crystal, case, functional, remark, result
"H-covered Si(001)-2×1, strained by −3.0% in its plane", "neutral Ga atom on Si's site, 2.22 nm² cell", r²SCAN+rVV10, this method missed its lab check, "segregation energy from the ninth atomic layer to the top atomic layer (negative if favourable) 0.01 eV; E(layer 2) − E(layer 9), negative if favorable 0.05 eV; energy to move the atom from the ninth to the third atomic layer in the trough between dimer rows, negative if favourable -0.15 eV; E(layer 3, under a dimer row) − E(layer 9), negative if favorable 0.15 eV; segregation energy L9 → L4 (between dimer rows), negative if segregation is favoured -0.09 eV; E_seg (9th → 4th atomic layer, beneath a dimer row), negative when favorable 0.17 eV"
H-terminated Si(001)-(2×1) under +3.0% in-plane strain, "neutral Bi atom on Si's site, surface supercell of 2.51 nm²", rev-vdW-DF2//r²SCAN+rVV10, r2SCAN+rVV10 missed its lab check, "ΔE(9→top), negative when favorable 0.23 eV; layer-9-to-layer-2 segregation energy, negative values favour segregation -0.28 eV; E_seg, 9th → 3rd layer, between dimer rows (negative if favorable) -0.27 eV; layer-9-to-layer-3 segregation energy, beneath-dimer-row position, negative values favour segregation 0.10 eV; ΔE_seg (L9 → L4, trough site between dimer rows), <0 favourable -0.15 eV; E_seg(9→4), site below a dimer row, negative = favourable 0.19 eV"